Relaxed structures from a DFT study of these cases:
- N on O's site with added H near the interface of amorphous HfO2 on amorphous In3GaZn2O8
- N on O's site near the interface of amorphous HfO2 on amorphous In3GaZn2O8

They can include metastable forms and reference structures, such as a clean host or a free molecule. Learned potentials proposed many of the starting structures, and made any amorphous part.

A periodic cell (Ga10HHf40In30NO159Zn20), relaxed in r2SCAN:
261
Lattice="11 0 0 0 11 0 0 0 26.6804" pbc="T T T"
O 4.349 5.724 0.323
In 1.719 9.244 0.274
O 5.057 0.001 0.517
Ga 0.836 4.07 0.746
O 3.47 8.249 0.72
O 10.505 5.381 0.916
In 9.625 1.824 0.957
Zn 5.051 1.872 1.071
O 0.404 7.77 1.129
O 6.991 5.295 1.43
Zn 6.903 7.39 1.43
O 7.421 9.638 1.476
O 8.852 7.331 1.594
In 9.616 9.381 1.805
O 0.569 2.604 1.92
O 0.7 10.192 1.922
In 1.859 0.94 2.008
O 1.934 5.034 1.993
In 4.844 9.495 1.956
In 3.649 6.488 2.096
Zn 7.215 0.411 2.248
In 8.873 5.251 2.334
O 3.55 2.155 2.397
Ga 0.726 6.442 2.411
O 9.229 0.397 2.487
O 6.399 2.26 2.512
Zn 5.917 4.109 2.46
O 9.12 3.186 2.766
O 5.37 7.597 2.758
O 3.117 10.396 2.954
Zn 3.006 3.78 3.306
O 2.116 7.321 3.296
O 4.578 5.005 3.466
O 5.78 10.699 3.521
O 10.505 5.893 3.673
In 1.544 9.225 3.749
Zn 4.256 0.868 3.797
O 10.265 9.075 3.902
Zn 7.73 2.397 3.968
In 10.956 3.392 3.986
O 7.881 5.604 4.227
O 0.664 1.281 4.265
In 9.937 0.113 4.54
In 5.744 6.563 4.653
In 9.227 7.358 4.673
O 1.834 3.887 4.816
O 7.997 0.672 4.95
O 7.262 8.068 4.869
In 6.62 9.924 5.298
O 3.476 1.382 5.428
O 7.036 3.057 5.677
O 9.769 3.643 5.664
O 3.835 6.879 5.734
Ga 8.06 4.623 5.837
O 1.832 9.166 5.812
In 1.513 1.315 6.23
In 2.581 5.239 6.221
O 6.274 5.45 6.322
O 4.711 9.697 6.312
O 10.668 0.089 6.549
O 9.866 7.984 6.542
Ga 3.362 8.428 6.598
Ga 4.21 0.415 6.823
Zn 5.458 3.55 6.827
In 7.593 1.398 6.989
Zn 0.287 9.215 6.986
O 7.449 10.315 7.163
O 5.517 1.547 7.394
O 8.764 5.365 7.413
O 0.967 5.54 7.443
O 3.786 4.174 7.482
In 10.494 4.01 7.707
O 2.675 0.334 7.798
Ga 9.099 7.106 7.92
O 0.806 2.323 7.956
O 9.006 2.33 8.137
Zn 6.397 6.027 8.109
O 2.921 8.081 8.402
In 10.295 0.599 8.605
O 7.487 7.585 8.72
O 6.327 4.042 8.788
O 0.516 9.76 8.883
Zn 1.372 6.687 8.96
In 7 9.746 9.081
O 10.372 7.044 9.25
Zn 5.323 1.284 9.403
In 2.618 9.961 9.442
Zn 1.972 2.097 9.481
In 4.312 4.426 9.525
O 7.179 0.936 9.611
O 4.814 10.355 9.606
O 5.259 6.4 9.694
O 9.074 10.014 9.726
In 7.968 3.348 9.817
O 9.974 4.281 9.818
O 3.917 2.435 9.901
O 2.637 5.596 10.171
Ga 10.517 8.793 10.272
O 10.374 1.257 10.55
In 3.67 7.354 10.644
O 1.299 7.864 10.736
O 2.248 0.515 10.752
Ga 9.789 5.937 10.771
In 6.934 7.102 10.908
O 6.559 9.102 11.104
O 7.97 5.356 11.227
In 8.463 0.511 11.254
O 1.513 2.985 11.252
O 9.151 7.692 11.3
O 3.442 9.131 11.638
Ga 5.062 10.104 11.58
Zn 0.684 0.406 11.838
N 8.332 2.596 11.775
In 10.44 3.076 11.786
In 3.523 1.92 11.96
O 3.995 4.048 12.098
In 1.99 4.829 12.065
O 10.839 9.662 12.063
O 5.394 0.86 12.234
O 10.839 5.294 12.196
H 7.626 2.938 12.424
O 5.215 6.791 12.412
In 1.39 8.353 12.794
O 8.021 10.527 13.044
In 9.127 8.723 13.105
O 10.807 1.469 13.22
Ga 4.951 5.127 13.188
Zn 8.025 5.221 13.177
O 2.223 6.462 13.457
O 2.639 0.981 13.611
O 6.468 4.234 13.71
O 5.228 9.791 13.659
O 7.708 7.309 13.876
Zn 5.851 7.944 13.915
O 1.209 3.895 13.959
O 10.687 7.586 13.962
Hf 6.375 0.375 14.196
O 9.34 4.627 14.421
Hf 0.139 5.666 14.417
Zn 3.416 10.347 14.363
Hf 1.207 2.03 14.704
O 2.284 8.761 14.714
Zn 9.815 0.702 14.761
O 5.269 1.965 15.038
O 4.349 5.309 14.957
O 8.086 0.436 15.383
Hf 3.147 6.96 15.388
O 0.513 10.932 15.413
Zn 8.375 6.777 15.621
O 4.938 7.956 15.648
O 10.471 2.41 15.734
Hf 5.883 3.923 15.703
O 1.569 5.831 15.987
O 5.841 10.773 16.145
O 2.509 2.43 16.224
O 7.544 2.831 16.34
O 10.075 6.008 16.29
O 3.142 10.763 16.308
Hf 9.312 3.901 16.414
O 6.998 5.479 16.359
Hf 1.409 9.745 16.682
Hf 4.369 1.277 16.804
O 7.679 8.023 16.969
Hf 5.814 8.954 17.178
Hf 7.81 0.953 17.311
O 4.763 3.435 17.305
O 2.553 7.843 17.327
O 10.835 8.324 17.399
O 0.129 4.122 17.634
Hf 0.668 6.457 17.729
O 9.497 10.71 17.654
Hf 2.001 3.341 17.913
O 8.634 4.654 18.208
O 5.958 1.29 18.288
O 9.23 2.08 18.293
Hf 7.082 6.018 18.34
Hf 9.056 8.838 18.326
O 5.34 7.393 18.411
O 4.511 9.894 18.532
O 7.235 10.042 18.506
O 1.313 10.682 18.485
O 3.386 1.933 18.662
O 2.206 5.17 18.771
O 0.905 2.136 19.128
Hf 10.493 0.572 19.241
Hf 5.257 3.011 19.424
Hf 10.04 3.682 19.448
O 6.001 4.834 19.37
Hf 3.618 8.145 19.357
O 10.681 5.877 19.53
O 8.353 7.204 19.459
O 1.486 7.708 19.736
O 10.021 9.499 19.997
Hf 5.92 10.705 20.028
Hf 2.521 0.679 20.062
O 6.838 2.431 20.493
O 4.53 1.039 20.709
O 9.837 1.942 20.731
O 8.709 4.517 20.739
Hf 1.532 5.773 20.67
O 3.636 6.595 20.671
O 2.736 9.701 20.721
O 5.116 9.048 20.92
O 0.661 0.184 21.008
O 4.308 3.691 21.135
O 0.49 3.992 21.053
Hf 9.296 6.362 21.14
Hf 0.719 9.08 21.19
O 7.356 10.672 21.38
O 2.316 1.928 21.7
O 0.104 6.984 21.897
Hf 7.49 3.471 21.99
Hf 0.339 2.14 22.085
O 8.025 7.623 22.083
Hf 4.413 5.489 22.212
O 6.424 5.197 22.391
Hf 4.157 2.144 22.641
O 2.272 5.636 22.553
Hf 3.921 9.13 22.58
Hf 8.213 9.535 22.665
O 1.972 8.562 22.818
O 10.227 9.407 22.796
O 4.2 0.03 23.109
O 8.875 5.385 23.091
O 6.193 2.35 23.252
O 8.89 2.617 23.287
O 4.816 7.363 23.279
O 4.041 4.047 23.618
O 0.614 0.665 23.733
O 0.44 3.242 23.821
Hf 7.268 6.588 23.802
Hf 1.354 6.872 23.834
O 7.283 8.648 24.268
O 8.618 10.923 24.263
Hf 9.729 4.2 24.543
O 3.216 1.832 24.556
Hf 7.521 1.706 24.689
Hf 10.511 10.245 24.695
O 6.134 0.183 24.929
O 10.938 5.904 24.914
O 3.753 9.192 24.852
O 5.765 5.785 24.996
O 2.806 6.299 25.058
O 0.589 8.499 25.243
Hf 4.125 0.112 25.258
Hf 1.179 1.885 25.278
O 8.056 3.504 25.509
O 8.402 6.263 25.503
Hf 3.866 4.299 25.589
Hf 4.492 7.372 25.582
Hf 7.286 9.881 26.078
O 10.843 0.558 26.21
O 10.605 3.115 26.202
O 9.293 9.142 26.223
O 5.306 3.128 26.332
O 2.176 3.501 26.289
Zn 6.764 4.685 26.304
Hf 10.031 7.105 26.358
O 2.383 0.3 26.511
O 6.041 8.283 26.56
O 7.923 0.954 26.656

A periodic cell (Ga10HHf40In30NO159Zn20, charge +1, net moment 1 μB), relaxed in r2SCAN:
261
Lattice="11 0 0 0 11 0 0 0 26.6804" pbc="T T T"
O 4.355 5.732 0.328
In 1.725 9.248 0.271
O 5.066 0.003 0.52
Ga 0.844 4.073 0.744
O 3.477 8.257 0.731
In 9.634 1.826 0.947
O 10.517 5.389 0.916
Zn 5.053 1.874 1.067
O 0.408 7.779 1.133
O 6.997 5.299 1.431
Zn 6.909 7.392 1.426
O 7.425 9.639 1.48
O 8.859 7.336 1.603
In 9.627 9.385 1.797
O 0.583 2.606 1.92
O 0.714 10.199 1.928
In 1.879 0.944 1.997
O 1.943 5.039 1.992
In 4.856 9.503 1.964
In 3.657 6.499 2.101
Zn 7.217 0.414 2.235
In 8.881 5.256 2.326
O 3.565 2.157 2.414
Ga 0.733 6.446 2.41
O 9.239 0.402 2.48
O 6.409 2.266 2.496
Zn 5.912 4.114 2.45
O 9.138 3.193 2.758
O 5.383 7.606 2.768
O 3.132 10.405 2.967
Zn 3.013 3.792 3.297
O 2.121 7.318 3.311
O 4.587 5.015 3.473
O 5.794 10.706 3.54
O 10.515 5.889 3.674
In 1.56 9.228 3.744
Zn 4.264 0.873 3.817
Zn 7.745 2.403 3.929
O 10.278 9.08 3.903
In 10.975 3.398 3.977
O 7.894 5.625 4.226
O 0.694 1.286 4.269
In 9.965 0.121 4.515
In 5.755 6.573 4.653
In 9.236 7.368 4.658
O 1.847 3.892 4.817
O 8.018 0.669 4.929
O 7.273 8.073 4.928
In 6.634 9.935 5.317
O 3.522 1.377 5.475
O 7.028 3.076 5.632
O 9.768 3.628 5.653
Ga 8.072 4.632 5.822
O 3.849 6.893 5.751
O 1.855 9.21 5.818
In 1.544 1.276 6.225
In 2.593 5.248 6.211
O 6.291 5.453 6.321
O 4.747 9.706 6.372
O 10.676 0.082 6.54
O 9.888 7.958 6.542
Ga 3.375 8.447 6.602
Zn 5.467 3.563 6.822
Ga 4.258 0.429 6.882
In 7.641 1.446 6.899
Zn 0.29 9.211 6.975
O 7.459 10.382 7.207
O 5.582 1.567 7.437
O 8.78 5.326 7.428
O 3.793 4.178 7.481
O 0.982 5.526 7.452
In 10.52 3.989 7.681
O 2.711 0.348 7.849
O 0.815 2.298 7.946
Ga 9.124 7.069 7.909
O 9.024 2.316 8.117
Zn 6.388 6.032 8.102
O 2.921 8.093 8.407
In 10.308 0.605 8.594
O 7.512 7.563 8.716
O 6.33 4.066 8.795
O 0.498 9.759 8.888
Zn 1.391 6.691 8.956
In 6.996 9.673 9.063
O 10.383 7.016 9.258
Zn 5.39 1.326 9.427
Zn 2.035 2.063 9.427
In 4.311 4.431 9.521
In 2.626 9.939 9.465
O 4.941 10.404 9.585
O 5.265 6.412 9.694
O 9.035 10.036 9.714
In 7.984 3.35 9.784
O 9.972 4.234 9.838
O 7.236 1.229 9.865
O 3.943 2.435 9.9
O 2.638 5.607 10.178
Ga 10.514 8.785 10.268
O 10.367 1.257 10.561
O 2.249 0.512 10.737
In 3.686 7.333 10.688
Ga 9.787 5.923 10.772
O 1.286 7.888 10.753
In 6.935 7.072 10.919
O 6.597 9.088 11.111
O 1.553 2.984 11.21
O 7.977 5.32 11.234
In 8.562 0.416 11.324
O 9.148 7.679 11.293
O 3.478 9.167 11.544
Ga 5.109 10.113 11.581
In 10.502 3.072 11.732
N 8.259 2.539 11.846
Zn 0.722 0.405 11.874
In 3.52 1.917 11.953
O 4.005 4.043 12.09
In 2.006 4.817 12.071
O 10.79 9.685 12.057
O 10.833 5.252 12.182
O 5.384 0.867 12.26
H 7.452 2.863 12.393
O 5.206 6.782 12.411
In 1.341 8.341 12.804
In 9.103 8.681 13.12
O 8.019 10.49 13.09
O 10.742 1.499 13.19
Ga 4.948 5.116 13.197
Zn 8.009 5.21 13.201
O 2.21 6.453 13.442
O 2.569 0.947 13.559
O 5.212 9.777 13.637
O 6.457 4.207 13.709
O 1.204 3.867 13.94
O 7.686 7.267 13.872
O 10.666 7.549 13.944
Zn 5.836 7.936 13.925
Hf 6.344 0.373 14.221
Zn 3.397 10.342 14.347
O 9.341 4.575 14.403
Hf 0.131 5.629 14.417
Hf 1.185 2.008 14.716
O 2.269 8.754 14.679
Zn 9.784 0.693 14.772
O 5.238 1.959 15.044
O 4.334 5.307 14.953
O 8.05 0.457 15.396
Hf 3.128 6.961 15.384
O 0.484 10.914 15.371
Zn 8.355 6.767 15.637
O 4.918 7.951 15.646
O 10.46 2.391 15.735
Hf 5.858 3.918 15.718
O 1.555 5.815 15.975
O 5.794 10.754 16.131
O 2.486 2.424 16.212
O 10.059 5.988 16.264
O 3.103 10.765 16.28
O 7.52 2.837 16.351
Hf 9.298 3.887 16.422
O 6.97 5.481 16.36
Hf 1.38 9.741 16.684
Hf 4.341 1.261 16.812
O 7.666 8.026 16.962
Hf 5.798 8.947 17.181
Hf 7.798 0.965 17.329
O 4.728 3.432 17.305
O 2.515 7.852 17.294
O 10.808 8.317 17.387
O 0.121 4.122 17.625
Hf 0.657 6.455 17.724
O 9.484 10.717 17.654
Hf 1.997 3.346 17.909
O 8.628 4.665 18.201
O 5.942 1.288 18.282
O 9.224 2.095 18.282
Hf 7.07 6.018 18.345
Hf 9.04 8.843 18.33
O 5.322 7.393 18.409
O 4.491 9.901 18.517
O 7.218 10.044 18.498
O 1.295 10.687 18.47
O 3.369 1.923 18.655
O 2.195 5.176 18.761
O 0.897 2.143 19.125
Hf 10.485 0.58 19.241
Hf 5.243 3.008 19.429
O 5.988 4.829 19.363
Hf 3.612 8.153 19.374
Hf 10.037 3.692 19.451
O 10.675 5.882 19.523
O 8.34 7.209 19.458
O 1.484 7.713 19.727
O 10.014 9.502 19.992
Hf 5.903 10.703 20.027
Hf 2.508 0.685 20.068
O 6.83 2.43 20.485
O 4.519 1.043 20.705
O 9.826 1.951 20.723
O 8.697 4.525 20.732
Hf 1.527 5.779 20.67
O 3.628 6.593 20.671
O 2.72 9.71 20.721
O 5.09 9.041 20.903
O 0.647 0.19 21.003
O 0.482 3.999 21.05
O 4.3 3.692 21.136
Hf 9.289 6.368 21.142
Hf 0.708 9.082 21.191
O 7.336 10.662 21.376
O 2.306 1.931 21.703
O 0.102 6.989 21.888
Hf 7.486 3.471 21.985
Hf 0.327 2.145 22.087
O 8.019 7.628 22.083
Hf 4.41 5.491 22.217
O 6.422 5.197 22.391
Hf 4.152 2.146 22.645
O 2.267 5.638 22.553
Hf 3.912 9.131 22.586
Hf 8.208 9.539 22.667
O 1.967 8.566 22.817
O 10.223 9.409 22.793
O 4.203 0.029 23.107
O 8.876 5.39 23.087
O 6.192 2.351 23.248
O 8.891 2.621 23.28
O 4.812 7.368 23.277
O 4.04 4.048 23.621
O 0.611 0.669 23.728
O 0.441 3.247 23.819
Hf 7.268 6.589 23.804
Hf 1.357 6.873 23.838
O 7.284 8.649 24.27
O 8.619 10.927 24.261
Hf 9.73 4.205 24.54
O 3.215 1.829 24.553
Hf 7.521 1.709 24.687
Hf 10.512 10.247 24.692
O 6.136 0.185 24.929
O 10.939 5.907 24.912
O 3.748 9.195 24.856
O 5.764 5.789 24.996
O 2.808 6.303 25.062
O 0.59 8.501 25.244
Hf 4.13 0.114 25.259
Hf 1.183 1.889 25.273
O 8.059 3.506 25.506
O 8.406 6.265 25.505
Hf 3.87 4.308 25.592
Hf 4.495 7.378 25.588
Hf 7.288 9.884 26.079
O 10.851 0.559 26.208
O 10.611 3.121 26.201
O 9.296 9.145 26.224
O 5.308 3.135 26.334
O 2.183 3.502 26.288
Zn 6.77 4.689 26.303
Hf 10.037 7.108 26.357
O 2.391 0.305 26.517
O 6.045 8.286 26.562
O 7.927 0.955 26.656

A periodic cell (Ga10HHf40In30NO159Zn20, charge +1, net moment 1 μB), relaxed in r2SCAN:
261
Lattice="11 0 0 0 11 0 0 0 26.6804" pbc="T T T"
O 4.354 5.738 0.33
In 1.723 9.247 0.262
O 5.068 0.007 0.511
Ga 0.841 4.078 0.741
O 3.472 8.259 0.725
In 9.629 1.831 0.936
O 10.509 5.39 0.909
Zn 5.045 1.873 1.067
O 0.403 7.781 1.134
O 6.998 5.298 1.422
Zn 6.901 7.383 1.415
O 7.407 9.647 1.478
O 8.85 7.337 1.598
In 9.606 9.385 1.778
O 0.582 2.61 1.916
O 0.691 10.213 1.899
In 1.876 0.95 1.969
O 1.941 5.054 1.972
In 4.86 9.504 1.952
In 3.644 6.509 2.099
Zn 7.201 0.417 2.245
In 8.877 5.254 2.322
O 3.562 2.155 2.418
Zn 5.893 4.119 2.425
Ga 0.721 6.443 2.409
O 9.223 0.403 2.457
O 6.412 2.274 2.474
O 9.141 3.193 2.749
O 5.377 7.607 2.756
O 3.119 10.404 2.926
Zn 3.005 3.8 3.275
O 2.102 7.327 3.311
O 4.582 5.019 3.461
O 5.769 10.709 3.542
O 10.501 5.888 3.669
In 1.526 9.243 3.688
Zn 4.225 0.855 3.825
Zn 7.73 2.44 3.91
O 10.251 9.076 3.881
In 10.97 3.377 3.982
O 7.884 5.621 4.227
O 0.674 1.266 4.256
In 9.933 0.118 4.473
In 5.74 6.581 4.642
In 9.214 7.367 4.635
O 1.83 3.939 4.77
O 7.986 0.678 4.889
O 7.261 8.086 4.901
In 6.615 9.936 5.317
O 3.468 1.317 5.49
O 6.994 3.11 5.608
O 9.737 3.578 5.651
O 3.807 6.917 5.684
Ga 8.054 4.644 5.831
O 1.822 9.339 5.757
In 1.508 1.104 6.212
In 2.558 5.273 6.182
O 6.287 5.514 6.338
O 4.733 9.694 6.365
O 10.601 0.023 6.499
O 9.88 7.881 6.535
Ga 3.317 8.475 6.519
In 7.625 1.457 6.829
Zn 5.45 3.618 6.818
Ga 4.236 0.402 6.899
Zn 0.261 9.155 6.94
O 7.43 10.395 7.219
O 5.566 1.582 7.364
O 0.96 5.509 7.45
O 3.764 4.223 7.462
O 8.782 5.25 7.454
In 10.541 3.939 7.654
O 2.715 0.289 7.918
O 0.788 2.218 7.893
Ga 9.139 6.989 7.918
Zn 6.288 6.08 8.139
O 8.939 2.256 8.159
O 2.786 8.099 8.255
In 10.251 0.563 8.539
O 6.261 4.109 8.746
O 7.53 7.502 8.724
O 0.395 9.732 8.842
Zn 1.425 6.713 8.937
In 6.991 9.557 9.056
Zn 5.424 1.374 9.298
Zn 2.096 1.925 9.31
O 10.389 7.002 9.285
In 4.245 4.474 9.511
In 2.527 9.774 9.523
O 5.094 10.469 9.606
In 7.958 3.468 9.732
O 8.942 10.092 9.743
O 9.996 4.223 9.792
O 5.23 6.433 9.808
O 3.949 2.449 9.862
O 2.596 5.665 10.206
O 7.07 1.619 10.277
Ga 10.443 8.781 10.253
O 10.463 1.195 10.481
O 2.289 0.461 10.726
O 1.3 8.059 10.71
Ga 9.774 5.888 10.79
In 6.955 6.979 11.032
O 1.613 3.005 11.145
In 3.713 7.198 11.098
O 6.617 9.009 11.147
O 7.975 5.174 11.191
In 8.612 0.544 11.328
O 9.105 7.626 11.311
H 6.108 1.425 11.529
O 3.543 9.183 11.495
Ga 5.168 10.086 11.537
In 10.59 3.023 11.601
Zn 0.742 0.347 11.817
In 3.452 1.985 11.889
O 10.711 9.686 12.041
O 4.01 4.103 12.088
In 1.982 4.829 12.096
O 5.466 0.983 12.184
N 8.597 2.525 12.224
O 10.851 5.28 12.186
O 5.33 6.784 12.534
In 1.294 8.361 12.793
Zn 8.039 4.146 13.026
In 9.068 8.747 13.105
O 7.982 10.592 13.056
O 10.882 1.435 13.169
O 2.566 6.623 13.162
Ga 4.908 5.137 13.288
O 2.669 1.055 13.571
O 5.193 9.941 13.583
O 6.341 4.177 13.825
O 1.206 3.951 13.945
O 10.679 7.534 13.893
O 7.663 7.625 14.041
Zn 5.842 8.105 13.95
Hf 6.43 0.431 14.296
Zn 3.38 10.402 14.341
Hf 10.968 5.623 14.41
O 9.153 4.717 14.488
O 2.236 8.806 14.645
Zn 9.826 0.738 14.723
Hf 1.206 2.06 14.702
O 4.276 5.331 15.033
O 5.236 1.943 15.106
O 8.132 0.437 15.43
Hf 3.136 7.038 15.359
O 0.529 10.995 15.422
O 10.437 2.481 15.631
Zn 8.269 6.686 15.563
O 4.899 8.038 15.646
Hf 5.813 3.925 15.794
O 1.486 5.954 15.831
O 2.482 2.392 16.235
O 5.876 10.753 16.156
O 10.02 5.992 16.311
O 3.145 10.728 16.29
O 7.495 2.825 16.378
O 6.93 5.469 16.423
Hf 9.266 3.897 16.465
Hf 1.383 9.762 16.701
Hf 4.353 1.219 16.855
O 7.667 7.961 17.04
Hf 5.837 8.936 17.206
O 2.53 7.859 17.279
Hf 7.825 0.952 17.356
O 4.647 3.432 17.363
O 10.834 8.325 17.385
O 0.165 4.121 17.601
Hf 0.665 6.444 17.675
O 9.511 10.71 17.678
Hf 2.052 3.335 17.928
O 9.271 2.107 18.249
O 8.638 4.663 18.242
O 5.962 1.29 18.304
Hf 9.063 8.826 18.334
Hf 7.087 6.037 18.38
O 5.324 7.395 18.424
O 4.52 9.914 18.523
O 7.248 10.05 18.516
O 1.321 10.687 18.492
O 3.382 1.878 18.679
O 2.211 5.204 18.723
O 0.92 2.152 19.137
Hf 10.512 0.58 19.249
Hf 10.082 3.699 19.45
O 5.995 4.828 19.377
Hf 3.622 8.165 19.377
Hf 5.254 3.008 19.452
O 10.699 5.886 19.512
O 8.367 7.214 19.498
O 1.507 7.732 19.735
O 10.035 9.499 20.001
Hf 5.923 10.711 20.041
Hf 2.525 0.682 20.104
O 6.853 2.438 20.495
Hf 1.549 5.793 20.648
O 4.542 1.05 20.731
O 9.845 1.958 20.713
O 8.742 4.515 20.749
O 3.645 6.597 20.663
O 2.74 9.713 20.739
O 5.108 9.049 20.911
O 0.657 0.193 21.019
O 0.514 4.006 21.046
O 4.295 3.695 21.14
Hf 9.313 6.364 21.152
Hf 0.72 9.083 21.198
O 7.358 10.671 21.385
O 2.317 1.934 21.724
O 0.122 6.992 21.886
Hf 7.507 3.483 21.99
Hf 0.336 2.153 22.091
O 8.037 7.621 22.096
Hf 4.417 5.497 22.216
O 6.43 5.201 22.387
O 2.28 5.646 22.541
Hf 3.923 9.134 22.593
Hf 4.166 2.155 22.657
Hf 8.22 9.533 22.668
O 1.979 8.569 22.827
O 10.235 9.404 22.799
O 4.203 0.034 23.113
O 8.877 5.384 23.095
O 6.205 2.361 23.25
O 8.913 2.618 23.278
O 4.821 7.368 23.278
O 4.049 4.056 23.624
O 0.616 0.675 23.728
O 0.455 3.257 23.819
Hf 7.27 6.591 23.806
Hf 1.363 6.871 23.83
O 7.283 8.653 24.269
O 8.627 10.924 24.255
Hf 9.738 4.205 24.541
O 3.226 1.839 24.562
Hf 7.535 1.705 24.679
Hf 10.518 10.251 24.692
O 6.14 0.189 24.919
O 10.943 5.91 24.909
O 3.755 9.196 24.857
O 5.767 5.789 24.998
O 2.811 6.3 25.058
O 0.59 8.502 25.243
Hf 4.134 0.117 25.257
Hf 1.188 1.894 25.271
O 8.065 3.503 25.501
O 8.407 6.269 25.505
Hf 3.869 4.312 25.595
Hf 4.496 7.376 25.587
Hf 7.284 9.889 26.074
O 10.852 0.568 26.204
O 10.614 3.123 26.198
O 9.293 9.148 26.221
O 5.305 3.146 26.347
O 2.185 3.501 26.293
Zn 6.773 4.682 26.296
Hf 10.039 7.109 26.353
O 2.39 0.306 26.508
O 7.93 0.955 26.642
O 6.043 8.289 26.559
